First-principles data

C8H18S2Te (space group #15) by r²SCAN+rVV10 => b-axis hole mass m_h,b 16 mₑ, hole band mass in a direction inclined at 7° to [001] 19 mₑ, m* of holes at 7° from the normal to (100) 23 mₑ
LaMo2O6 (space group #4) by r²SCAN+U => b-axis hole mass m_h,b 3.9 mₑ, effective hole mass m_h parallel to [101] 4.8 mₑ
farringtonite-type Co3(PO4)2 (space group P21/c) by r²SCAN+U => m* of holes at 23° from the normal to (100) 5.6 mₑ, b-axis hole mass m_h,b 6.0 mₑ
CuAl(SO4)2 (space group C2/m) by r²SCAN => b-axis hole mass m_h,b 8.8 mₑ, effective mass of holes at 9° to the ab-plane normal 30 mₑ